With r²SCAN, we obtain for a Zn atom (bonded to 4 O; to 5 O without the defect; 2.16 Å from the defect) at an O vacancy (charge +2; the missing O was bonded to 1 Ga and 2 Zn; nearest metals Zn at 2.2 Å, Ga at 2.5 Å, Zn at 2.8 Å, Ga at 3.1 Å and Ga at 3.5 Å) in amorphous InGaZnO4 (remark: not checked against measurements; a learned potential made the glass; without the cell's charged background, about 0.2 eV higher per unit of positive charge; with the core hole its sign may differ) a Zn 1s binding energy shift in the initial-state approximation, relative to the Zn mean in the pristine film of -0.18 eV and an initial-state Zn 1s core-level binding energy shift relative to the same atom in the defect-free structure of 0.42 eV.